First-principles data

With r²SCAN+rVV10, we obtain for Mo3InS3 (P6_3/m) a ρ_calc of 5.93 g/cc, a decomposition energy ΔE_d (compound minus competing phases) of 42 meV per atom and a cohesive energy of 4.87 eV/atom.